First-principles data

Compound & Symmetry & Case & Theory & Remark & Result \\
\hline
BaZnO$_{2}$ & Cmcm & biaxially strained by -0.5% in the (001) plane & DFT-PBEsol & - & calculated bandgap 2.3 eV \\
ordered GaSe$_{0.75}$S$_{0.25}$ & P6$_{3}$mc & - & rVV10 & - & elastic tensor component C$_{13}$ 12.38 GPa; elastic tensor component C$_{33}$ 39.12 GPa; elastic tensor component C$_{44}$ 8.60 GPa; Poisson's ratio (Voigt–Reuss–Hill average) 0.266 \\
IrNiSi$_{4}$ & P4/mmm & - & AM05 & - & ΔH$_{f}$ -0.6 eV/atom \\
Sr$_{2}$Zn$_{2}$OSe$_{2}$F$_{2}$ & I4/mmm & fixed Ba$_{2}$Zn$_{2}$OSe$_{2}$F$_{2}$ cell & sX-LDA & - & calculated bandgap 2.9 eV \\
Ba$_{2}$Ca$_{2}$P$_{2}$O & I4/mmm & - & DFT (r2SCAN) & - & direction-averaged hole mass m$_{h}$ (harmonic mean) 0.337 m_0 \\
ZnSiSb$_{2}$ & I$\bar{4}$2d & - & DFT-PBEsol & without LO-TO splitting & highest-frequency Γ mode without LO–TO splitting 337 cm^-1 \\
TiTa$_{4}$Mo & C2/m & [100] axis strained by +1.5%, remaining dimensions unchanged & DFT-PBEsol & - & softest optical mode frequency at q = 0 (negative if unstable) 99.86 cm^-1 \\
ordered Hf$_{0.5}$Ti$_{0.5}$O$_{2}$ & I4$_{1}$/amd & - & PET-OMAD-S (machine-learned potential) & - & elastic tensor component C$_{44}$ 22.57 GPa; highest Γ-point phonon frequency of the simulation cell 907.4 cm^-1; Poisson's ratio (Voigt–Reuss–Hill average) 0.387; aggregate compressional wave velocity V$_{P}$ 6.298 km s⁻¹; polycrystalline transverse sound velocity 2.700 km s⁻¹; Debye temperature from elastic constants 397.1 K \\